Simulation summary

[B2GP-PLYP-D3(BJ)//ωB97X-D3(BJ)] gas-phase bond fission of WOCl4(AsH3) yielding WOCl3(AsH3) + Cl (remark: not checked against measurements): bond dissociation energy at 0 K = 2.68 eV
[B2GP-PLYP-D3(BJ)//ωB97X-D3(BJ)] gas-phase dissociation GeHMe2Cl → GeHMeCl + CH3 (remark: not checked against measurements): bond dissociation energy at 0 K = 3.38 eV
[r2SCAN-D4//ωB97X-D3(BJ)] the gas-phase dissociation Sc(SiMe3)Cl2 → Sc(SiMe3)Cl + Cl (remark: not checked against measurements): bond dissociation energy at 0 K = 5.29 eV
[ωB97M-V//ωB97X-D3(BJ)] gas-phase dissociation Cu(nacnac)(PH3) → Cu(nacnac) + PH3, nacnac: N,N'-dimethyl-2,4-pentanediiminato (remark: not checked against measurements): bond dissociation energy at 0 K = 1.03 eV
[ωB97M-V//ωB97X-D3(BJ)] the gas-phase dissociation CrOBr → CrBr + O (remark: not checked against measurements; unsure, as CCSD(T) disagrees): bond dissociation energy at 0 K = 4.58 eV
[r2SCAN-D4//ωB97X-D3(BJ)] gas-phase dissociation ZrCpCl3 → ZrCpCl2 + Cl (remark: not checked against measurements): bond dissociation energy at 0 K = 4.75 eV
[CCSD(T)//ωB97X-D3(BJ)] unimolecular gas-phase decomposition of Ir(OH)2 to Ir(OH) + OH (remark: not checked against measurements; a ground state's spin is unsure): bond dissociation energy at 0 K = 4.01 eV
[PBE0-D3(BJ)//ωB97X-D3(BJ)] splitting of BaS(g) into atomic barium and atomic sulfur (remark: not checked against measurements): bond dissociation energy at 0 K = 4.62 eV